Within PBE, GaAlSb2 (Cm) is found to have a ΔHf of 0.0 eV/atom.
Y2CaSe4 (#227) was studied in PBEsol, where its a equals 11.86 angstrom, its ρ_calc equals 4.249 g/cm³, its average nearest-neighbor distance equals 2.805 angstrom and its average distance between Ca and its 4 nearest neighbours equals 2.790 angstrom. Measurements on Y2CaSe4 (Yb3Se4 type) find a density of 4.47 g/cm³ (X-ray).